DFT (PBEsol) predicts that AlAg (C2/m) (biaxially strained by +0.5% in the (100) plane) has a density of states within about 0.2 eV of the Fermi level of 0.374 states/eV per atom and a mean Fermi velocity of 9.325 10⁵ m/s.
AM05 gives BaSrRu2O6 (Imm2) (-1.5% uniaxial strain along [010]) a density of states within about 0.2 eV of the Fermi level of 0.787 states/eV per atom, a spin polarisation near the Fermi level of 1.74 % and a largest spin moment on one atom of 0.675 μB.
DFT (PBE) gives a 2D sheet of NbW2S5Se (uniaxial strain εxx = +3%, x ∥ shortest lattice vector) a density of states within about 0.2 eV of the Fermi level of 0.327 states/eV per atom, an energy relative to the unstrained cell of 9.472 meV/atom and a uniaxial stress, positive in tension of 3.222 N/m.
r²SCAN+rVV10 predicts that Au has a density of states within about 0.2 eV of the Fermi level of 0.270 states/eV per atom, a mean Fermi velocity of 14.18 10⁵ m/s, a shear modulus (Hill average) of 20.73 GPa, a Young's modulus (Hill average) of 59.70 GPa, an elastic constant C11 of 181.6 GPa and an elastic constant C12 of 157.9 GPa. In experiments on it, the shear modulus is 28 GPa (hard), the Young's modulus is 78.5 GPa (300 K), the C11 is 192.3 GPa (fcc, 298 K) and the C12 is 157 GPa (single crystal, 298 K, adiabatic).
DFT (PBE) gives Cu2GaAl2 (P3m1) a density of states within about 0.2 eV of the Fermi level of 0.312 states/eV per atom.
DFT (PBEsol) predicts that ZrTa (Cmmm) has a density of states within about 0.2 eV of the Fermi level of 1.629 states/eV per atom, a mean Fermi velocity of 4.350 10⁵ m/s, a shear modulus (Hill average) of 34.87 GPa, a Young's modulus (Hill average) of 96.71 GPa, an energy relative to the P-3m1 structure of -103.4 meV/atom and a Poisson's ratio (Hill average) of 0.387.
DFT (PBE) gives CuIn2 (C2/m) a density of states within about 0.2 eV of the Fermi level of 0.341 states/eV per atom and a mean Fermi velocity of 10.76 10⁵ m/s.
DFT (PBE) gives InAlPBi (P3m1) a density of states within about 0.2 eV of the Fermi level of 0.246 states/eV per atom and a mean Fermi velocity of 3.423 10⁵ m/s.
DFT (PBE) gives InAl2 (Cmcm) a density of states within about 0.2 eV of the Fermi level of 0.436 states/eV per atom.
DFT (PBE) predicts that Si5C (P3m1) (on the lattice of Ge5C) has a density of states within about 0.2 eV of the Fermi level of 0.059 states/eV per atom.
PBE+D3(BJ) gives BiVS4 (P-6m2) (+2.4% uniaxial strain along [1-100], other dimensions held) a density of states within about 0.2 eV of the Fermi level of 0.700 states/eV per atom, a spin polarisation near the Fermi level of -9.12 %, a largest spin moment on one atom of 0.920 μB, an energy relative to the unstrained cell of 3.273 meV/atom and a uniaxial stress, positive in tension of 2.308 GPa.
WC gives Mg2PtPd (Fm-3m) a density of states within about 0.2 eV of the Fermi level of 0.371 states/eV per atom and a mean Fermi velocity of 7.725 10⁵ m/s.
DFT (PBEsol) predicts that Ba2Sn3 (Immm) (+1.6% equibiaxial strain in (010), other strain components zero) has a density of states within about 0.2 eV of the Fermi level of 0.580 states/eV per atom, an energy relative to the unstrained cell of 4.413 meV/atom and a mean in-plane stress, positive in tension of 1.254 GPa.
optB88-vdW predicts that antiperovskite La3InN (biaxially strained by -1% in the (001) plane) has a density of states within about 0.2 eV of the Fermi level of 0.480 states/eV per atom, an energy relative to the unstrained cell of 2.563 meV/atom and a mean in-plane stress, positive in tension of -1.527 GPa.
LDA (VWN) predicts that Sn3Al (P-6m2) (remark: doubtful) has a density of states within about 0.2 eV of the Fermi level of 0.524 states/eV per atom and a mean Fermi velocity of 10.55 10⁵ m/s.
DFT (PBE) gives Na (Im-3m) (at 4 GPa) a density of states within about 0.2 eV of the Fermi level of 0.390 states/eV per atom, a mean Fermi velocity of 11.49 10⁵ m/s, a Drude plasma energy (mean over directions) of 6.840 eV and a resistivity times mean free path, ρλ (mean over directions) of 11.68 10⁻¹⁶ Ω m². Experimentally, Na (bcc, Im-3m) at ambient pressure has a plasma energy of 5.71 eV (optical).